[r2SCAN] orthorhombic BaFeN2 in Cmce, No. 64: calculated min. direct gap = 0.60 eV
[r2SCAN] SnSiF6 in C2/c: calculated min. direct gap = 5.52 eV, calculated band gap with SOC = 5.45 eV
[r2SCAN] rhombohedral Lu3AlO6 in R-3, No. 148: calculated min. direct gap = 5.10 eV
[r2SCAN] GaAlF6 in R-3: calculated min. direct gap = 7.41 eV
[r2SCAN] monoclinic SrMg2Ga2N4 in Cm, No. 8: calculated min. direct gap = 2.31 eV
[r2SCAN] rhombohedral ZnInPS in R3m, No. 160: calculated min. direct gap = 1.24 eV
[r2SCAN+rVV10] AgInTeS in Cc: calculated min. direct gap = 0.65 eV, calculated band gap with SOC = 0.60 eV
[r2SCAN] cubic TiTe3O8 in Ia-3, No. 206: calculated min. direct gap = 3.16 eV, calculated band gap with SOC = 3.11 eV
[r2SCAN] monoclinic Ba3WO6 in C2/m, No. 12: calculated min. direct gap = 3.46 eV, calculated band gap with SOC = 3.03 eV
[r2SCAN+U] trigonal Na14Mn2O9 in P-3, No. 147: calculated min. direct gap = 1.15 eV
[r2SCAN] tetragonal BaNbO2N in P4mm, No. 99: calculated min. direct gap = 2.11 eV
[r2SCAN] triclinic CeHf3O8 in P1, No. 1: calculated min. direct gap = 2.26 eV, calculated band gap with SOC = 2.08 eV